Formula; Space group; System; Method; Remark; Result
unsupported 5-cation-layer Hf0.5Zr0.5O2 (111) slab cleaved from the centrosymmetric orthorhombic Pbcn phase; -; indexed on a 4.9 × 5.7 × 5.2 Å cell, Hf and Zr in alternate planes, at +1.5% biaxial strain, bare; r2SCAN+rVV10; not checked against measurements; "distance between cation planes 1 and 2, counting from the side with the higher vacuum potential 3.000 Å; distance between cation planes 2 and 3, counting from the side with the higher vacuum potential 3.007 Å; distance between cation planes 3 and 4, counting from the side with the higher vacuum potential 3.002 Å; distance between cation planes 4 and 5, counting from the side with the higher vacuum potential 3.001 Å"
zinc-blende Ge0.5Si0.5; -; Pd-on-Ge substitution (Pd(Ge)); G0W0@r2SCAN + r2SCAN relaxation energies; "less sure for a partly filled d or f shell; a charge may not be stable; not converged with the cell's size; not checked against measurements"; (-/2-) level relative to the valence band maximum 1.15 eV
Al; Fm-3m; free-standing 1.2 nm thick (100) film, 6 atomic layers; DFT (r2SCAN); -; "optimized spacing between layers 1 and 2, counted from the top surface 2.012 Å; optimized spacing between layers 2 and 3, counted from the top surface 1.992 Å; optimized spacing between layers 3 and 4, counted from the top surface 1.980 Å"
ruthenium; -; migration of the B interstitial, path: the lowest for long-range travel along one line; RPBE; the same calculation in PBEsol missed its lab check; "volume of migration, defined as +∂Em/∂p 2.2 Å^3; rate of change of the diffusion barrier with equibiaxial tensile strain in the (001) plane -283 meV/%; dE_m/dε (uniaxial stress ∥ [100], tensile ε > 0) -105 meV/%"
V_N near the SiO2/GaN(1-100) interface; -; 1.7 Å into the GaN from interface 1, total charge +2, reaction: H in the N vacancy → the vacancy + H on a nearby anion; HISS; "one path at one site in one model; not checked against measurements"; "forward reaction barrier 1.96 eV; reverse energy barrier 1.85 eV; ΔE = E_final − E_initial 0.11 eV"
P adsorbed atomically on PtSi(011) with Si termination (axes b < a < c); -; -; r2SCAN+rVV10//rev-vdW-DF2; the same calculation in rev-vdW-DF2 missed its lab check; ΔE_form (ref. PH3(g) and H2(g)) -0.16 eV
acidic In–Sb hydrolysis (cluster: InCl2(H2O)-SbH2, model for: InSb, etchant: aq. H3O⁺); -; 3 further explicit waters, etchant at 1 mol/L, hydrolysis; ωB97M-V/SMD//B3LYP-D4; "this method missed its lab check; no saddle was found, so a constrained structure stands in for it; includes the metal's uptake of water; the metal may hold too few waters"; free energy of the second transition state (In–Sb bond breaking) relative to the isolated reactants at 25 °C 54.1 kJ/mol
perovskite SrTiO3 with 1 Sr replaced by Ba in a supercell of 4 formula units; -; (001) film at 0% biaxial strain, space group Pm, pseudocubic axes a ≤ b; DFT-LDA; "not checked against measurements; for one orientation of the dopants; the cell is polar, so this may be a frozen ferroelectric's response; its symmetry isn't settled; omits the quantum motion that keeps real SrTiO3 non-polar; includes local shifts around the defects"; ionic polarization calculated from formal charges 9.2 μC/cm2
[Hf(C6H4O2)(OH)3(H2O)]− in water; -; "distorted octahedral, singlet, ligand bound by 2 phenolic O; ligand, in any protonation state: catecholate"; ωB97M-V/SMD//B3LYP-D4 with no outer waters; -; "E(HOMO) -7.434 eV; lowest unoccupied molecular orbital (LUMO) energy (state may be diffuse) 0.770 eV; continuum solvation free energy ΔG_solv -310.9 kJ/mol; total dipole moment (COM origin) 7.99 D"
O vacancy in a stack of amorphous HfO2 sandwiched between W(110) electrodes, with an excess of 6.2 O per nm²; -; 8.0 Å from the electrode's outer plane at interface 2, in the amorphous HfO2, at a site bonded to 3 Hf, 8.8×10¹³ per cm²; DFT (r2SCAN); one site in one model; "charge state at the electrode Fermi level 0.00 e; Bader charge transfer from defect to electrode, in electrons gained by the electrode -0.03; nearest Hf-Hf distance spanning the vacancy 3.36 Å"
I⁻ formation from gas-phase SiClI3⁻ by neutral loss of SiClI2; -; -; ωB97M-V//ωB97X-D3(BJ); not checked against measurements; dissociation energy at 0 K 1.62 eV
tetragonal Re2Al; I4/mmm, tetragonal; 0.2 at.% excess Al; PBEsol + transition-state theory with r2SCAN vibrations; "the same calculation in r2SCAN missed its lab check on diffusion in compounds; the path's top is no true saddle, so the barrier is a little low; a lower path may exist"; "Ea of the formula-unit net-transport diffusivity (not tracer) at 300 °C, ∥ c 5.98 eV; log10 Dc of whole formula units (Dc in cm²/s, net transport along c, not tracer) at 100 °C -81.2; log10 Dc of whole formula units (Dc in cm²/s, net transport along c, not tracer) at 300 °C -53.0; log10 Dc of whole formula units (Dc in cm²/s, net transport along c, not tracer) at 400 °C -45.2"
gaseous butanethiol (BuSH); -; "C atom (bonded to 2 H and 2 C; the lower in binding energy of 2 such), isolated molecule"; HSE06 ΔSCF on r2SCAN+rVV10 geometries; -; "C 1s CEBE (vs. vacuum, calibrated to one measured line) 290.67 eV; C 1s BE shift from C with 4 bonded H neighbors in CH4 vapor -0.17 eV"
clean TiN(100) slab; -; "surface Ti atom (bonded to 5 N, and to N of the adsorbate; level with the adsorbate-free surface's top heavy atom; one of 3 alike) beside adsorbed atomic N, coverage 0.86 per nm²"; r2SCAN ΔSCF on r2SCAN+rVV10 geometries; "its lab check passed, but had no case like this; a bond of the surface opens"; "Ti 2p3/2 core-level shift with respect to the substrate line 0.19 eV; initial-state part of BE(Ti 2p3/2) − BE(substrate Ti 2p3/2) 0.17 eV; final-state (screening) contribution to the Ti 2p3/2 binding energy shift from the substrate line 0.02 eV"
F2 adsorbate on a hydroxylated TiO2(001) anatase surface with a terminal OH coverage of 4.7 per nm²; -; coverage 0.78 per nm², intact; ωB97M-V//r2SCAN+rVV10; "not checked against measurements; the real surface's reconstruction is left out; at best metastable, as a reacted form is lower in r2SCAN+rVV10"; adsorption energy (negative if bound) 0.09 eV
InGaZnO4; P2/m; Tc on Ga's site, Ga and Zn ordered in rows, charge +2, spin 1, about Cs symmetry, nucleus: In with 6 O at 2.13 to 2.26 Å, 3.67 Å from the atom with the most spin, mean of 2 alike; r2SCAN on HSE06 geometries; -; site spin magnetisation (Voronoi-cell integration) 0.005 electrons
gas-phase reaction Si(CH3)3(OH) → Si(CH3)2(O) + CH4; -; -; ωB97M(2)//PBE0-D3(BJ); the same calculation in ωB97M-V missed its lab check on main-group barriers; ΔH‡(298 K), single step 262.6 kJ/mol
self-trapped holes (a peroxide at charge +2) in amorphous In-Ga-Zn oxide (In:Ga:Zn = 2:1:3); -; on atoms within a few Å of an O site at the top of the valence band, originally bonded to Zn at 1.93 Å, In at 2.04 Å, In at 2.07 Å; DD-PBE0; "a learned potential made the glass; not checked against measurements, and a related check on crystals missed; one site in one model"; "(2+/0) level's depth below the conduction band minimum 1.82 eV; (2+/0) level relative to the valence band maximum 1.22 eV"
SnClI⁺ + I + 2e⁻ channel in electron ionization of gaseous SnClI2; -; -; PBE0-D3(BJ)//ωB97X-D3(BJ); not checked against measurements; thermochemical threshold at 0 K 10.16 eV
amorphous oxide with a metal composition of In:Ga:Zn = 1:1:2; -; "In atom (bonded to 5 O; 3.90 Å from the defect) at an O vacancy (charge +2; the missing O was bonded to 2 In and 2 Zn; nearest metals In at 2.0 Å, Zn at 2.4 Å, In at 2.5 Å, Zn at 3.2 Å and Zn at 3.3 Å)"; LAK on r2SCAN geometries; "such values missed their lab check, which had only other elements; a learned potential made the glass; includes a lasting rearrangement of the glass"; ¹¹⁵In quadrupolar coupling constant C_Q -331 MHz
SiI2_ad → SiI_ad + I_ad on TiSi2(021) (C49 phase, Si termination, axes b > c > a); -; -; harmonic transition-state theory on r2SCAN+rVV10//rev-vdW-DF2; "the same calculation in rev-vdW-DF2 missed its lab check on barriers; an adsorbate has partly split; the saddle has no imaginary mode on a rigid slab"; "log10 kf(200 °C) in s⁻¹ 12.1; log10 kf(300 °C) in s⁻¹ 12.2; log10 kf(400 °C) in s⁻¹ 12.2"
(N2)_i in a-InZnO (In:Zn = 1:3); -; at a site beside a void where it rests at charge 0 as an N2 molecule, with N bonded to Zn at 2.27 Å, and N bonded to no metal, Fermi level at the conduction band minimum, against N2 gas; hybrid DFT (HSE06); "a learned potential made the glass; not checked against measurements; without dispersion; one site in one model"; defect formation energy E^f[X^q] for q = 0 1.67 eV
O vacancy capturing one H in amorphous In-Zn-O (In:Zn = 1:1); -; mean over 3 sites with 1 In + 2 Zn around the site, Fermi level at the conduction band minimum, against ½O2 and ½H2; hybrid DFT (HSE06); "a learned potential made the glass; not checked against measurements; some of its traps are shallow in r2SCAN, and may ionise in a larger cell"; defect formation energy E^f[X^q] for q = -1 4.19 eV
isolated neutral F–Ta diatomic system; -; lowest electronic state found, head-on collision, by centre-of-mass energy; scalar-relativistic ωB97M-V; "not checked against measurements; lacks spin-orbit coupling, which matters here"; "distance of closest approach at 1 eV 1.382 Å; distance of closest approach at 3 eV 1.345 Å; distance of closest approach at 10 eV 1.251 Å; distance of closest approach at 30 eV 1.102 Å; distance of closest approach at 100 eV 0.889 Å"